Computed values

[WC] PbSbS2Br (C2/m, no. 12), (100) surface plane, 20.5 Å thick film: electron affinity (EA) = 4.12 eV
[r2SCAN] WSTe (P-3m1), sheet, 5 layers (remark: doubtful): electron affinity (EA) = 4.78 eV